First-principles data

We ran r2SCAN on an O atom (bonded to 1 In and 3 Zn; 3.28 Å from the defect) at an O vacancy holding one H (charge +1; as H on metal; the missing O was bonded to 1 In, 1 Ga and 2 Zn; nearest metals Zn at 1.6 Å, In at 2.2 Å, Zn at 2.6 Å, Ga at 3.1 Å and In at 3.4 Å) in amorphous InGaZnO4 (cooled at 270 K/ps) (remark: not checked against measurements; a learned potential made the glass; includes a lasting rearrangement of the glass; without the cell's charged background, about 0.2 eV higher per unit of positive charge; with the core hole its sign may differ) and found that its initial-state O 1s binding-energy shift (relative to its element's mean in the defect-free film) is -0.49 eV and its initial-state O 1s binding-energy shift (relative to the same atom without the defect) is -0.29 eV.